an O vacancy with 2 N in place of 2 O beside it near the interface of amorphous HfO2 on amorphous In2O3, 0.0 Å into the amorphous HfO2 from interface 1 / HISS (remark: one site in one model; one charge is only metastable; involves a charge at which two N have bonded as N2 or its anion; includes a wider rearrangement of the stack; an unsure charge correction; its depth differs with its charge; the same calculation in HSE06 missed its lab check) / +5/+4 trap level above the valence band edge of amorphous In2O3: 3.07 eV